Calculated properties

| Crystal | Space group | Theory | Formation energy [eV per atom] |
|---|---|---|---|
| tetragonal ordered AgIn0.5Ga0.5Se2 | I-4, tetragonal | HSE06 | -0.57 |
| triclinic AgGe15Te8Se8 | P1, triclinic | r2SCAN | -0.09 |
| double perovskite Sr2CdWO6 | P2_1/c, monoclinic | r²SCAN+U | -2.63 |
| monoclinic UCo2Ge2 | C2/m, monoclinic | r2SCAN | -0.34 |